We ran rev-vdW-DF2 on the band of the C-C stretch of CH bonded to two C (mixed with the bend of CH bonded to two C; the 3rd highest in wavenumber of 4 such; one mode per cell) at the reacting site after the step O-H* + SiPh(OMe)3 → O-SiPh(OMe)2* + MeOH on α-cristobalite SiO₂(101) surface with 4.9 single silanol groups per nm² (1.6 nm² cell) (remark: such values missed their lab check in r2SCAN+rVV10; the product may have lower forms) and found that its harmonic vibrational frequency is 1294 cm^-1.